At the r2SCAN+D3(BJ) level, Hf2TiTe6 [C2/m] (-1% biaxial strain in the (100) plane) shows a density of states within about 0.2 eV of the Fermi level of 0.262 states/eV per atom, an energy relative to the unstrained cell of 1.062 meV/atom and a mean in-plane stress, positive in tension of -0.538 GPa. According to GFN1-xTB (tight binding), W6S3O [Amm2] (remark: doubtful: it relaxed to a cell whose proportions differ from the given one's by over 8%) has a density of states within about 0.2 eV of the Fermi level of 0.582 states/eV per atom. According to rSCAN, InGa3NSb3 [P3m1] has a density of states within about 0.2 eV of the Fermi level of 0.201 states/eV per atom. At the DFT-PBEsol level, CsKWBr6 [F-43m] (remark: doubtful: a missing or small moment may come from starting with too little spin, or none) shows a density of states within about 0.2 eV of the Fermi level of 1.123 states/eV per atom. According to DFT (r2SCAN), Co$_{3}$BSn [Pm$\bar{3}$m] (shear strain of +2.25% between the [001] and [110] directions) has a density of states within about 0.2 eV of the Fermi level of 0.682 states/eV per atom, an energy relative to the unstrained cell of 1.241 meV/atom and a shear stress of 1.570 GPa. At the MS-PBEl level, La$_{2}$LuNiAl$_{3}$Ge$_{2}$ [Amm2] (+2% uniaxial strain parallel to [010]) shows a density of states within about 0.2 eV of the Fermi level of 0.484 states/eV per atom. At the DFT-PBEsol level, Al$_{4}$BN$_{4}$Sb [R3m] (at 1 GPa) shows a density of states within about 0.2 eV of the Fermi level of 0.115 states/eV per atom. At the DFT-PBEsol level, BaLaPd2P2 [P-3m1] (-3.6% biaxial strain in the (0001) plane) shows a density of states within about 0.2 eV of the Fermi level of 0.306 states/eV per atom, an energy relative to the unstrained cell of 42.00 meV/atom and a mean in-plane stress, positive in tension of -8.679 GPa. According to hybrid DFT (HSE06), LuPo [Fm-3m] has a density of states within about 0.2 eV of the Fermi level of 0.598 states/eV per atom and a mean Fermi velocity of 7.860 10⁵ m/s. According to SCAN, NiRu$_{7}$ [P$\bar{6}$m2] (-0.5% biaxial strain parallel to (10$\bar{1}$0)) has a density of states within about 0.2 eV of the Fermi level of 1.050 states/eV per atom. According to DFT-PBEsol, ScZr$_{4}$TiGe$_{4}$ [P4/m] (lattice parameters set to ScZr$_{4}$TiSi$_{4}$ values) has a density of states within about 0.2 eV of the Fermi level of 0.947 states/eV per atom, a shear modulus (Hill average) of 90.77 GPa, a Young's modulus (Hill average) of 227.1 GPa, an elastic constant C11 of 262.2 GPa, an elastic constant C12 of 93.16 GPa and an elastic constant C13 of 107.8 GPa. According to hybrid DFT (HSE06), Hf$_{5}$C$_{4}$O [R$\bar{3}$m] (-2% uniaxial strain parallel to [11$\bar{2}$0]) has a density of states within about 0.2 eV of the Fermi level of 0.237 states/eV per atom.